Simulation summary

## InSi9C10 (Pm), close pair
PET-OMat-S (machine-learned potential) results
interaction energy of the pair (negative for attraction): -0.184 eV

## triclinic Ge3Si3SeN7 (#1), middle pair
MACE-MPA-0 (machine-learned potential) results
interaction energy of the pair (negative for attraction): -1.561 eV

## monoclinic Mo4S2AsTe5 (#8), middle pair
r2SCAN+rVV10 results
remark: doubtful
interaction energy of the pair (negative for attraction): 0.362 eV

## monoclinic Al7SnSe6S2 (#8), far pair
rVV10 results
remark: doubtful: the reference from which the result counts may be unsound
interaction energy of the pair (negative for attraction): -0.015 eV